Formula & Space group & Method & N(E) within ~0.2 eV of EF [states/eV per atom] & Direction-averaged Drude plasma frequency [eV] & ρ × λ (directional average) [10⁻¹⁶ Ω m²] \\
\hline
TaW3Ru2 & Cmm2 & DFT-PBEsol & 0.924 & 5.274 & 8.783 \\